DFT results

rev-vdW-DF2 predicts that manganese dichloride (C2/m, monoclinic) (+2.4% biaxial (001) strain at constant perpendicular cell length) has a maximum spin magnetic moment on a single atom of 4.420 μB, an E(ε) − E(0) of 5.397 meV atom⁻¹ and a mean biaxial stress (tension positive) of 1.831 GPa.